Computed values

crystal, symmetry, system, theory, remark, result
RbK2Mn2F7, No. 139, "Al(Mn), 1/4 substitution", SCAN+rVV10, "not the ground state; doubtful: the moment doesn't fit the electron count, so bands are partly filled on this k-mesh", net spin magnetic moment per cell 14.6 μ_B; maximum spin magnetic moment on a single atom 4.603 μ_B
MgSc4Al5, No. 123, "(101) slab, 6.2 Å slab", DFT-LDA, -, average DOS within approximately ±0.2 eV of the Fermi level 0.988 states/eV per atom